Computed values

crystal, space group, case, functional, remark, result
(1 1 0)-oriented intermetallic ZrNbMn2 surface, "P4/mmm, #123", slab thickness = 6.5 Å, LDA, -, average DOS within approximately ±0.2 eV of the Fermi level 1.172 states/eV per atom; near-EF spin polarization -42.38 %; largest on-site spin moment 1.815 Bohr magnetons
strontium copper platinum germanide SrCuPtGe2, "I-4m2, #119", -, r2SCAN+SOC, -, average DOS within approximately ±0.2 eV of the Fermi level 0.457 states/eV per atom
yttrium molybdenum antimonide Y6MoSb2, "P-62m, #189", "(10-10)-oriented surface, slab thickness = 7.0 Å", PBEsol, -, average DOS within approximately ±0.2 eV of the Fermi level 0.849 states/eV per atom
(1 1 0)-oriented intermetallic MgAu2Bi surface, "P4/mmm, #123", slab thickness = 12.1 Å, LDA, doubtful, average DOS within approximately ±0.2 eV of the Fermi level 0.331 states/eV per atom
manganese aluminum silicide Mn2AlSi, "P4/mmm, #123", "(1 1 0)-oriented surface, slab thickness = 8.1 Å", MS-PBEl, -, average DOS within approximately ±0.2 eV of the Fermi level 0.547 states/eV per atom; near-EF spin polarization -9.07 %; largest on-site spin moment 2.589 Bohr magnetons
hafnium copper germanide Hf2CuGe, -, "(010) slab, slab thickness of about 8 Å, indexed in the ordered cell, Cu atoms nearest the surface replaced with Zn", r2SCAN, -, average DOS within approximately ±0.2 eV of the Fermi level 0.764 states/eV per atom
(1 0 1)-oriented intermetallic Sc3Co2Zn surface, "P4/mmm, #123", slab thickness = 8.9 Å, PBEsol, -, average DOS within approximately ±0.2 eV of the Fermi level 0.970 states/eV per atom
intermetallic Ni4Zn, -, "(110) slab, thickness ≈ 12 Å, indexed as {210} in the underlying cubic cell, Co substituted for the outermost Ni", r2SCAN, -, average DOS within approximately ±0.2 eV of the Fermi level 0.938 states/eV per atom; near-EF spin polarization -64.17 %; largest on-site spin moment 2.027 Bohr magnetons
Ca2PdAu, Fm-3m, "(110) surface, 10.0 Å film", r2SCAN+SOC, -, average DOS within approximately ±0.2 eV of the Fermi level 0.436 states/eV per atom
(1 0 1)-oriented intermetallic Zr2Ni2Au surface, "P4/mbm, #127", slab thickness = 10.4 Å, vdW-DF-cx, -, average DOS within approximately ±0.2 eV of the Fermi level 0.785 states/eV per atom
intermetallic Mg4ZrAg5, "P4/mmm, #123", -, LDA, -, average DOS within approximately ±0.2 eV of the Fermi level 0.470 states/eV per atom
intermetallic FeCo4Ni, "P3m1, #156", -, r2SCAN, -, average DOS within approximately ±0.2 eV of the Fermi level 0.755 states/eV per atom; near-EF spin polarization -66.22 %; largest on-site spin moment 2.815 Bohr magnetons